Simulation summary

formula & symmetry & case & method & remark & result \\
\hline
ferroelectric lithium tantalate & - & point defect Pd$_{Ta}$, at the chemical-potential limit giving the lowest formation energy, Δμ(Pd) = -0.08 eV, Δμ(Ta) = -8.51 eV (elemental references) & r2SCAN with HSE06 band edges & not checked against measurements & defect formation energy at mid-gap 1.70 eV \\
InAlP$_2$ & #115 & point defect Pt$_{Al}$, atoms exchanged with reservoirs of the pure elements & r2SCAN with HSE06 band edges & not checked against measurements & defect formation energy at mid-gap 2.03 eV; thermodynamically stable charge state at E$_F$ = E$_{VBM}$ + E$_g$/2 -1 e \\
MgZn3Se4 & P-43m & interstitial Fe, an ordered alloy, with the pure elements as reservoirs & rev-vdW-DF2 with HSE06 band edges & a lower state may be missing; not checked against measurements & defect formation energy at mid-gap 2.36 eV; thermodynamically stable charge state at E$_F$ = E$_{VBM}$ + E$_g$/2 1 e \\
rutile germanium dioxide & - & point defect P$_{O}$, atoms exchanged with reservoirs of the pure elements & rev-vdW-DF2 with HSE06 band edges & an unsure finite-size correction; not checked against measurements & defect formation energy at mid-gap 5.25 eV; thermodynamically stable charge state at E$_F$ = E$_{VBM}$ + E$_g$/2 5 e \\
BiSbTe3 & P2/m & Al on Bi's site, an ordered alloy, with the pure elements as reservoirs & r2SCAN+rVV10 with HSE06 band edges & an unsure finite-size correction; not checked against measurements & defect formation energy at mid-gap -0.25 eV; thermodynamically stable charge state at E$_F$ = E$_{VBM}$ + E$_g$/2 0.00 e \\
cubic scandium oxide & #206 & point defect Ta$_{i}$, atoms exchanged with reservoirs of the pure elements & r2SCAN with HSE06 band edges & a lower state may be missing; an unsure finite-size correction; not checked against measurements & defect formation energy at mid-gap 2.83 eV; thermodynamically stable charge state at E$_F$ = E$_{VBM}$ + E$_g$/2 4 e \\
rhombohedral bismuth selenide & - & point defect Pb$_{Bi}$, atoms exchanged with reservoirs of the pure elements & HSE & not checked against measurements & defect formation energy at mid-gap 0.04 eV; thermodynamically stable charge state at E$_F$ = E$_{VBM}$ + E$_g$/2 -1 e; defect formation energy at the valence band maximum (q = +1) 0.39 eV; defect formation energy at the valence band maximum (q = -1) 0.46 eV \\
MgZnSe2 & P-4m2 & Al on Mg's site, an ordered alloy, with the pure elements as reservoirs & HSE & not checked against measurements & defect formation energy at mid-gap 0.50 eV; thermodynamically stable charge state at E$_F$ = E$_{VBM}$ + E$_g$/2 1 e; defect formation energy at the valence band maximum (q = +1) -0.97 eV \\
In$_3$AlAs$_4$ & #215 & point defect Pt$_{In}$, atomically ordered alloy, each species in equilibrium with its pure elemental phase & HSE & a hybrid suits this metal reservoir poorly; not checked against measurements & defect formation energy at mid-gap 1.56 eV; thermodynamically stable charge state at E$_F$ = E$_{VBM}$ + E$_g$/2 0.00 e; defect formation energy at the valence band maximum (q = +1) 1.34 eV; defect formation energy at the valence band maximum (q = 0) 1.56 eV; defect formation energy at the valence band maximum (q = -1) 2.19 eV \\
HfO2 & P42/nmc & Ba on Hf's site, with the pure elements as reservoirs & rev-vdW-DF2 with HSE06 band edges & not checked against measurements & defect formation energy at mid-gap 4.77 eV; thermodynamically stable charge state at E$_F$ = E$_{VBM}$ + E$_g$/2 -2 e \\
galena (lead sulfide) & #225 & point defect Be$_{Pb}$, atoms exchanged with reservoirs of the pure elements & HSE & not checked against measurements & defect formation energy at mid-gap -0.18 eV; thermodynamically stable charge state at E$_F$ = E$_{VBM}$ + E$_g$/2 0.00 e; defect formation energy at the valence band maximum (q = 0) -0.18 eV \\
monoclinic arsenic triselenide & #14 & point defect Al$_{i}$, atoms exchanged with reservoirs of the pure elements & HSE & a lower state may be missing; not checked against measurements & defect formation energy at mid-gap 0.15 eV; thermodynamically stable charge state at E$_F$ = E$_{VBM}$ + E$_g$/2 1 e; defect formation energy at the valence band maximum (q = +3) -2.28 eV; defect formation energy at the valence band maximum (q = +1) -0.86 eV; defect formation energy at the valence band maximum (q = -1) 1.67 eV \\
rhombohedral BaTiO3 & R3m & Sc on Ba's site, with the pure elements as reservoirs & rev-vdW-DF2 with HSE06 band edges & not checked against measurements & defect formation energy at mid-gap -0.18 eV; thermodynamically stable charge state at E$_F$ = E$_{VBM}$ + E$_g$/2 1 e \\
GaAlSb2 & P-4m2 & Mg on Ga's site, an ordered alloy, with the pure elements as reservoirs & rev-vdW-DF2 with HSE06 band edges & not checked against measurements & defect formation energy at mid-gap 0.02 eV; thermodynamically stable charge state at E$_F$ = E$_{VBM}$ + E$_g$/2 -1 e \\
alpha-gallium oxide & #167 & point defect Ag$_{i}$, atoms exchanged with reservoirs of the pure elements & HSE & a lower state may be missing; not checked against measurements & defect formation energy at mid-gap 5.45 eV; thermodynamically stable charge state at E$_F$ = E$_{VBM}$ + E$_g$/2 1 e; defect formation energy at the valence band maximum (q = +3) -0.10 eV; defect formation energy at the valence band maximum (q = +2) 1.28 eV; defect formation energy at the valence band maximum (q = +1) 3.13 eV \\
Ga3AlP4 & P-43m & Pt on Ga's site, an ordered alloy, with the pure elements as reservoirs & r2SCAN with HSE06 band edges & not checked against measurements & defect formation energy at mid-gap 1.94 eV; thermodynamically stable charge state at E$_F$ = E$_{VBM}$ + E$_g$/2 0.00 e \\
inverse spinel zinc orthostannate & #91 & point defect Y$_{Sn}$, atoms exchanged with reservoirs of the pure elements & HSE & a hybrid suits this metal reservoir poorly; not checked against measurements & defect formation energy at mid-gap -2.82 eV; thermodynamically stable charge state at E$_F$ = E$_{VBM}$ + E$_g$/2 -1 e; defect formation energy at the valence band maximum (q = +1) -2.76 eV; defect formation energy at the valence band maximum (q = -1) -1.17 eV \\
Al$_7$BN$_8$ & #8 & point defect Be$_{Al}$, chemically ordered alloy, 4b position with a first shell of 4 N at a mean radius of 1.90 Å, each μ fixed at its elemental-phase value & r2SCAN with HSE06 band edges & not checked against measurements & defect formation energy at mid-gap 1.70 eV; thermodynamically stable charge state at E$_F$ = E$_{VBM}$ + E$_g$/2 -1 e \\
Mg$_3$CdTe$_4$ & #215 & point defect Ge$_{Te}$, atomically ordered alloy, each species in equilibrium with its pure elemental phase & HSE & not checked against measurements & defect formation energy at mid-gap 3.87 eV; thermodynamically stable charge state at E$_F$ = E$_{VBM}$ + E$_g$/2 0.00 e; defect formation energy at the valence band maximum (q = +4) 1.56 eV; defect formation energy at the valence band maximum (q = +2) 2.22 eV; defect formation energy at the valence band maximum (q = 0) 3.87 eV; defect formation energy at the valence band maximum (q = -1) 5.34 eV \\
Zn$_4$SeS$_3$ & #215 & point defect Au$_{Zn}$, atomically ordered alloy, each species in equilibrium with its pure elemental phase & HSE & not checked against measurements & defect formation energy at mid-gap 2.58 eV; thermodynamically stable charge state at E$_F$ = E$_{VBM}$ + E$_g$/2 -1 e; defect formation energy at the valence band maximum (q = +1) 2.84 eV; defect formation energy at the valence band maximum (q = 0) 3.10 eV; defect formation energy at the valence band maximum (q = -1) 4.10 eV \\
magnesium aluminate spinel & - & point defect K$_{Mg}$, atoms exchanged with reservoirs of the pure elements & rev-vdW-DF2 with HSE06 band edges & not converged with the cell's size; not checked against measurements & defect formation energy at mid-gap 5.80 eV; thermodynamically stable charge state at E$_F$ = E$_{VBM}$ + E$_g$/2 -1 e \\
3R-indium monoselenide & - & point defect Pt$_{i}$, atoms exchanged with reservoirs of the pure elements & r2SCAN+rVV10 with HSE06 band edges & a lower state may be missing; not checked against measurements & defect formation energy at mid-gap 0.48 eV; thermodynamically stable charge state at E$_F$ = E$_{VBM}$ + E$_g$/2 0.00 e \\
alpha-antimony telluride & - & point defect Co$_{i}$, atoms exchanged with reservoirs of the pure elements & rev-vdW-DF2 with HSE06 band edges & an unsure finite-size correction; a lower state may be missing; not checked against measurements & defect formation energy at mid-gap 1.00 eV; thermodynamically stable charge state at E$_F$ = E$_{VBM}$ + E$_g$/2 -1 e \\
aluminum antimonide & - & point defect Pt$_{Al}$, atoms exchanged with reservoirs of the pure elements & HSE & a hybrid suits this metal reservoir poorly; not checked against measurements & defect formation energy at mid-gap 1.39 eV; thermodynamically stable charge state at E$_F$ = E$_{VBM}$ + E$_g$/2 -1 e; defect formation energy at the valence band maximum (q = +1) 1.33 eV; defect formation energy at the valence band maximum (q = 0) 1.60 eV; defect formation energy at the valence band maximum (q = -1) 2.27 eV; defect formation energy at the valence band maximum (q = -2) 3.49 eV \\
MgZn$_7$Se$_8$ & #216 & point defect Na$_{Mg}$, atomically ordered alloy, each species in equilibrium with its pure elemental phase & r2SCAN with HSE06 band edges & not checked against measurements & defect formation energy at mid-gap 1.61 eV; thermodynamically stable charge state at E$_F$ = E$_{VBM}$ + E$_g$/2 -1 e \\
Ge$_4$Se$_3$S & #2 & point defect Mn$_{i}$, atomically ordered alloy, each species in equilibrium with its pure elemental phase & r2SCAN+rVV10 with HSE06 band edges & a lower state may be missing; not checked against measurements & defect formation energy at mid-gap 0.64 eV; thermodynamically stable charge state at E$_F$ = E$_{VBM}$ + E$_g$/2 1 e \\
indium arsenide & - & point defect Co$_{i}$, atoms exchanged with reservoirs of the pure elements & r2SCAN+rVV10 with HSE06 band edges & a lower state may be missing; not checked against measurements & defect formation energy at mid-gap 1.47 eV; thermodynamically stable charge state at E$_F$ = E$_{VBM}$ + E$_g$/2 1 e \\
2H-MoTe2 & P63/mmc & Na on Mo's site, with the pure elements as reservoirs & rev-vdW-DF2 with HSE06 band edges & not checked against measurements & defect formation energy at mid-gap 2.94 eV; thermodynamically stable charge state at E$_F$ = E$_{VBM}$ + E$_g$/2 -2 e \\
cristobalite-like germanium diselenide & #122 & point defect Sc$_{Ge}$, atoms exchanged with reservoirs of the pure elements & rev-vdW-DF2 with HSE06 band edges & not checked against measurements & defect formation energy at mid-gap -2.37 eV; thermodynamically stable charge state at E$_F$ = E$_{VBM}$ + E$_g$/2 -1 e \\
rhombohedral LaAlO3 & R-3c & interstitial Pd, with the pure elements as reservoirs & r2SCAN with HSE06 band edges & a lower state may be missing; not checked against measurements & defect formation energy at mid-gap 6.71 eV; thermodynamically stable charge state at E$_F$ = E$_{VBM}$ + E$_g$/2 2 e \\
zinc selenide & - & point defect Ca$_{Zn}$, atoms exchanged with reservoirs of the pure elements & r2SCAN with HSE06 band edges & not checked against measurements & defect formation energy at mid-gap -1.61 eV; thermodynamically stable charge state at E$_F$ = E$_{VBM}$ + E$_g$/2 0.00 e \\
cadmium telluride & - & point defect Cl$_{i}$, atoms exchanged with reservoirs of the pure elements & HSE & a lower state may be missing; not checked against measurements & defect formation energy at mid-gap 0.50 eV; thermodynamically stable charge state at E$_F$ = E$_{VBM}$ + E$_g$/2 -1 e; defect formation energy at the valence band maximum (q = +1) -0.04 eV; defect formation energy at the valence band maximum (q = -1) 1.29 eV \\